First-principles data

Q: What does HSE give for a free-standing 2D crystal of NbCr2Se6 (remark: doubtful: this k-mesh is coarse for a metal)?
A: The work function is 5.89 eV.

Q: What does r²SCAN give for the (001) surface of BaSnF6 (Fm-3m) (4.5 Å film)?
A: The electron affinity is 2.42 eV.

Task: estimate the WC result for Au at the Cu position (AuCu) in Ag3Cu (P4/nmm, No. 129) (Au doping level: 12.5%).
Answer: density of states within about 0.4 eV of the Fermi level 0.292 states/eV per atom

Task: estimate the GGA-PBEsol result for NbVMoSi2 (Cmmm, No. 65).
Answer: formation energy -0.53 eV per atom

Q: What does GGA-PBEsol give for In5CPN3 (Cm) (remark: doubtful: the cells may differ in a second way, such as a distortion that only some of them made, so their differences needn't come from the stated change)?
A: The density is 7.213 g/cm³.

Task: estimate the r2SCAN-L result for a neutral In interstitial in Ca5In2 (C2/c) (28-atom cell).
Answer: density of states within about 0.4 eV of the Fermi level 0.523 states/eV per atom

Task: estimate the PET-OMat-S (machine-learned potential) result for Hg substituting for Al in CoAl2S4 (I41/amd) (1 in 8) (remark: not the ground state).
Answer: substitution energy 3.52 eV

Q: What does HISS give for a LaInOSe2(110) slab (Aem2, No. 39) (10.6 Å thick layer)?
A: The calculated band gap is 2.92 eV.

Q: What does GGA-PBEsol give for a Zr8Cu(001) slab (I4/mmm, No. 139) (6.3 Å thick layer)?
A: The density of states within about 0.2 eV of the Fermi level is 1.367 states/eV per atom.

Task: estimate the HSEsol result for Ti2V4Pd3 (Fmm2, No. 42) (remark: doubtful: it includes the strain energy of another functional's geometry).
Answer: energy of mixing from Ti2Pd and V2Pd in the I4/mmm structure 32.61 meV/atom

Q: What does MS1 give for a MoCoNi2Si5(100) slab (Imm2, No. 44) (7.6 Å thick layer)?
A: The work function is 4.45 eV.

Task: estimate the HSE result for neutral antisite Pd on the Ti sublattice (PdTi) in TiPd5Si (P4/mmm, No. 123) (28-site supercell, all Δμ = 0 relative to the elemental phases) (remark: doubtful: it includes the strain energy of another functional's geometry).
Answer: formation energy 2.08 eV

Task: estimate the HSE result for the (110) surface of Fe2IrAl3 (P4/mmm) (8.2 Å film).
Answer: magnetic moment 0.88 μB per atom

Task: estimate the GGA-PBEsol result for a Hf2TaMoSi2(100) slab (Pmn21, No. 31) (3.5 Å thick layer).
Answer: work function 3.90 eV

Task: estimate the GGA-PBEsol result for the (001) surface of MnB (Cmcm) (4.4 Å film).
Answer: magnetic moment 1.05 μB per atom

Q: What does GGA-PBEsol give for Be at the Ga position (BeGa) in rhombohedral lanthanum gallate (substituted fraction x = 1/6)?
A: The net spin moment of the cell is 1 μB and the largest spin moment on one atom is 0.290 μB.